Q: What does r²SCAN+D3(BJ)-ATM give for a (010)-oriented monoclinic AsGaInSb surface (space group Cm, no. 8) (thickness t = 10.8 Å)?
A: The surface formation energy is 0.59 J m-2.

Q: What does r2SCAN give for the (001) surface of ScNiP (space group Pnma) (3.5 Å film)?
A: The calculated VBM–CBM gap is 0.00 eV.

Q: What does PBEsol give for monoclinic AgGaO8SSe (space group Cm, no. 8) (remark: doubtful)?
A: The hole conductivity effective mass (directional harmonic mean) is 3.304 m_e.

Q: What does HSE06 give for the (110) surface of orthorhombic Sr2CaAu intermetallic (space group Pnma, no. 62) (thickness t = 9.4 Å) (remark: doubtful: it includes the strain energy of another functional's geometry)?
A: The surface formation energy is 0.47 J m-2.

Task: estimate the PBEsol result for Au2Cu2SnBi (space group I4mm).
Answer: average DOS within approximately ±0.2 eV of the Fermi level 0.312 states/eV per atom

Task: estimate the LDA result for orthorhombic silver thioarsenate (space group Pmn2_1, no. 31) (remark: doubtful: it includes the strain energy of another functional's geometry).
Answer: formation energy -0.11 eV/atom

Task: estimate the PBEsol+DMFT result for a neutral vacant titanium site (Va(Ti)) (14-fold site) in tetragonal titanium iridium oxide Ti3IrO (space group I4/mcm, no. 140) (supercell of 30 atoms).
Answer: max. long-lived d moment (PM state) 0.231 Bohr magnetons and maximum instantaneous local moment of a d shell 1.592 Bohr magnetons

Task: estimate the r2SCAN result for the (100) surface of La2TaN3O (space group Immm) (4.0 Å film).
Answer: surface formation energy 1.07 J m-2

Q: What does HSE06 give for Sr4InAu3N4 (space group I4mm)?
A: The average DOS within approximately ±0.4 eV of the Fermi level is 0.369 states/eV per atom.

Q: What does PET-MAD-S 1.6 (machine-learned potential) give for a (100)-oriented orthorhombic scandium titanium nitride ScTi2N2 surface (space group Immm, no. 71) (thickness t = 9.3 Å)?
A: The surface formation energy is 2.73 J m-2.

Task: estimate the vdW-DF-C09 result for a neutral zirconium interstitial (Zr(i)) in tetragonal ZrIrIn5 intermetallic (space group P4/mmm, no. 123) (supercell of 28 atoms).
Answer: average DOS within approximately ±0.4 eV of the Fermi level 0.469 states/eV per atom

Q: What does PBEsol give for Ru3Ir2Cu2Al3 (space group P-1)?
A: The average DOS within approximately ±0.4 eV of the Fermi level is 0.887 states/eV per atom.

Q: What does MS1 give for a neutral vacant arsenic site (Va(As)) in tetragonal palladium gallium arsenide Pd7GaAs2 (space group I4/mmm, no. 139) (relative to the pure elements, supercell of 30 atoms) (remark: doubtful: it includes the strain energy of another functional's geometry)?
A: The defect formation enthalpy ΔHf is 2.62 eV.

Q: What does MACE-MPA-0 (machine-learned potential) give for a neutral interstitial oxygen atom (O(i)) in monoclinic magnesium hafnium tantalum nitride Mg3Hf2TaN6 (space group C2/m, no. 12) (relative to the pure elements, supercell of 36 atoms)?
A: The defect formation enthalpy ΔHf is 0.11 eV.

Task: estimate the PET-MAD-S 1.6 (machine-learned potential) result for AuAg5Zn6 (space group C2/m) (remark: doubtful).
Answer: incompressibility 93 GPa

Task: estimate the r²SCAN+D3(BJ)-ATM result for a neutral Rb vacancy in Rb2CuF5 (space group P4/mmm) (32-atom cell, from the pure elements).
Answer: defect formation enthalpy ΔHf 6.94 eV

Q: What does HSE06 give for a (010)-oriented monoclinic barium tungsten nitride BaWN3 surface (space group C2/m, no. 12) (thickness t = 3.9 Å)?
A: The conduction band minimum below the vacuum level is 1.60 eV.

Task: estimate the HSE12 result for the (110) surface of tetragonal RhCu intermetallic (space group I4_1/amd, no. 141) (thickness t = 11.7 Å) (remark: doubtful: it includes the strain energy of another functional's geometry).
Answer: surface formation energy 1.96 J m-2

Q: What does r²SCAN+D3(BJ) give for the (100) surface of Cu2Ge3O8 (space group C2/m) (4.8 Å film) (remark: not the ground state)?
A: The valence band maximum below the vacuum level is 6.32 eV.

Task: estimate the B3PW91 result for trigonal Al4B7GaP12 (space group P3m1, no. 156) (two solute atoms far from each other).
Answer: calculated largest Eg near the Fermi energy 1.396 eV and calculated E_LUMO − E_HOMO 1.396 eV

Q: What does r²SCAN+rVV10 give for a neutral vacant oxygen site (Va(O)) (site 2 of 2) in tetragonal lead hafnium ruthenium oxide Pb2HfRuO6 (space group I4/m, no. 87) (supercell of 30 atoms)?
A: The average DOS within approximately ±0.4 eV of the Fermi level is 0.215 states/eV per atom, the spin polarization near the Fermi level is -97.40 %, the total magnetization of the cell is 6 Bohr magnetons and the largest on-site spin moment is 1.531 Bohr magnetons.

Task: estimate the LDA result for a sheet of GeBi2S4 (space group R-3m) (1 layer).
Answer: conduction band minimum below the vacuum level 5.58 eV

Task: estimate the PBEsol result for monoclinic magnesium aluminum gallium telluride MgAlGaTe4 (space group C2, no. 5).
Answer: volume 31.7 Å³/atom

Task: estimate the vdW-DF-C09 result for trigonal HgSe2TeZn2 (space group P3m1, no. 156).
Answer: calculated E_LUMO − E_HOMO 0.112 eV